Simulation summary

With r2SCAN, we obtain for Ag$_{2}$GaAlS$_{4}$ [I$\bar{4}$] a calculated density of 4.28 g/cm^3, an energy relative to the most stable decomposition products of 1 meV/atom and an atomization energy per atom of 3.77 eV/atom.
Calculations on CaPt4Si2 [P42/mnm] with r2SCAN yield a calculated density of 12.69 g/cm^3, an energy relative to the most stable decomposition products of 50 meV/atom, an atomization energy per atom of 5.80 eV/atom and an electronic density of states at the Fermi level N(E$_{F}$) of 0.43 per eV per atom.
With G₀W₀@r2SCAN (with r2SCAN's spin-orbit coupling added), we obtain for MgCdSn2As4 [I-4] a computed E$_{g}$^dir (G0W0+SOC) of 0.82 eV and a computed minimum direct gap minus fundamental gap from G0W0 with spin-orbit coupling of 0.00 eV.
With r2SCAN, we obtain for La$_{2}$Ru$_{5}$B$_{4}$ [Fmmm] an average volume per atom of 14.4 Å³ per atom.
Calculations on Sc5As4Te [P63/mmc] with r2SCAN yield a magnetic moment per atom of 0.00 Bohr magnetons per atom.
Calculations on K2Pb(OH)6 [R-3] with r2SCAN+rVV10 yield a B$_{0}$ of 42 GPa.
Calculations on Sn3Se4 [C2/m] with r2SCAN+rVV10 yield a B$_{0}$ of 38 GPa.
With r2SCAN, we obtain for kyanite (Al$_{2}$SiO$_{5}$) [P$\bar{1}$] a calculated density of 3.67 g/cm^3, an energy relative to the most stable decomposition products of -6 meV/atom and an atomization energy per atom of 6.46 eV/atom. In experiments on it, the density is 3.6 g/cm³ (kyanite, from specific gravity).